DFT-r2SCAN gives Mg2CoH5 in I4/mmm a net magnetization of 0.00 μB/atom.